Q: What does PET-OMat-S (machine-learned potential) give for the N2 Se1 Zr2(10-11) surface (P63/mmc, No. 194) (9.2 Å thick)?
A: The specific surface energy is 1.56 J/m^2.

Q: What does DFT (LDA) give for the Si4 Ta1 W1(110) surface (P4/mmm, No. 123) (11.4 Å thick) (remark: doubtful: it includes the strain energy of another functional's geometry)?
A: The specific surface energy is 2.61 J/m^2.

Task: estimate the DFT (r2SCAN) result for the (11-20) surface of YAu2In (P63/mmc) (9.4 Å film).
Answer: specific surface energy 1.09 J/m^2

Q: What does DFT-PBEsol give for the As1 Pd1 Sr1(11-20) surface (P63/mmc, No. 194) (6.4 Å thick)?
A: The specific surface energy is 1.10 J/m^2.

Task: estimate the hybrid DFT (HSE06) result for the Hf1 In1 Pt1 Rh1(100) surface (I-4m2, No. 119) (8.4 Å thick) (remark: doubtful: it includes the strain energy of another functional's geometry).
Answer: specific surface energy 1.78 J/m^2

Task: estimate the vdW-DF3-opt1 result for the Mg1 Se3 Zn2(100) surface (I-4m2, No. 119) (8.1 Å thick) (remark: doubtful: it includes the strain energy of another functional's geometry).
Answer: specific surface energy 0.52 J/m^2

Task: estimate the BEEF-vdW result for the Cu3 Zn1(10-10) surface (P63/mmc, No. 194) (8.8 Å thick) (remark: doubtful: it includes the strain energy of another functional's geometry).
Answer: specific surface energy 1.13 J/m^2

Q: What does DFT (r2SCAN) give for the Au1 Pt5(110) surface (P4/mmm, No. 123) (3.9 Å thick)?
A: The specific surface energy is 1.92 J/m^2.

Q: What does PET-OMat-S (machine-learned potential) give for the Ag1 Cu1 Ni1 Sn1(10-10) surface (R-3m, No. 166) (6.3 Å thick)?
A: The specific surface energy is 1.03 J/m^2.

Task: estimate the hybrid DFT (HSE06) result for the In4 Ni1 Sr1(110) surface (Cmcm, No. 63) (8.6 Å thick) (remark: doubtful: it includes the strain energy of another functional's geometry).
Answer: specific surface energy 0.84 J/m^2

Q: What does SevenNet-l3i5 (machine-learned potential) give for the Cu4 Pt1(110) surface (I4/mmm, No. 139) (5.8 Å thick)?
A: The specific surface energy is 1.62 J/m^2.

Task: estimate the DFT (r2SCAN) result for the (110) surface of Y5RuIr4 (P4/mmm) (4.8 Å film).
Answer: specific surface energy 1.37 J/m^2

Q: What does DFT (r2SCAN) give for the Ag2 Pd3 Sn1(001) surface (P2/m, No. 10) (20.8 Å thick)?
A: The specific surface energy is 1.01 J/m^2.

Q: What does DFT (r2SCAN) give for the Al1 Pt1 Ru1 Ti1(110) surface (P4mm, No. 99) (8.9 Å thick)?
A: The specific surface energy is 1.67 J/m^2.

Q: What does rMS-RPBEl give for the Ir1 La1 Ni2(11-20) surface (R3m, No. 160) (6.3 Å thick) (remark: doubtful: it includes the strain energy of another functional's geometry)?
A: The specific surface energy is 1.64 J/m^2.

Q: What does PET-OMat-S (machine-learned potential) give for the Ag1 Al2 Cu2(100) surface (P4/mbm, No. 127) (10.7 Å thick)?
A: The specific surface energy is 1.09 J/m^2.

Task: estimate the hybrid DFT (HSE06) result for the As1 Ga1 In4 P4(100) surface (Imm2, No. 44) (8.2 Å thick).
Answer: specific surface energy 0.65 J/m^2

Task: estimate the WC result for the Al1 Hf2 Nb1(010) surface (Cmcm, No. 63) (14.8 Å thick) (remark: doubtful: it includes the strain energy of another functional's geometry).
Answer: specific surface energy 2.17 J/m^2

Q: What does DFT (r2SCAN) give for the Al2 Ir3 Mo1(101) surface (P4/mmm, No. 123) (13.8 Å thick)?
A: The specific surface energy is 2.80 J/m^2.

Task: estimate the HISS result for the Ir6 Mg5 Ti1(001) surface (Immm, No. 71) (19.5 Å thick) (remark: doubtful: it includes the strain energy of another functional's geometry).
Answer: specific surface energy 1.93 J/m^2

Q: What does DFT (LDA) give for the Cu1 Ni5(101) surface (P4/mmm, No. 123) (9.6 Å thick) (remark: doubtful: it includes the strain energy of another functional's geometry)?
A: The specific surface energy is 2.71 J/m^2.

Task: estimate the MACE-MPA-0 (machine-learned potential) result for the Ag1 Ba1 Sb1 Se3(010) surface (P21/m, No. 11) (4.2 Å thick).
Answer: specific surface energy 0.30 J/m^2

Task: estimate the r2SCAN+SOC result for the Ca2 La1 Rh1(110) surface (Cmcm, No. 63) (7.5 Å thick) (remark: doubtful: it includes the strain energy of another functional's geometry).
Answer: specific surface energy 0.81 J/m^2

Q: What does DFT (r2SCAN) give for the Fe2 Rh1 Ti1(110) surface (F-43m, No. 216) (4.2 Å thick) (remark: doubtful: it includes the strain energy of another functional's geometry)?
A: The specific surface energy is 2.23 J/m^2.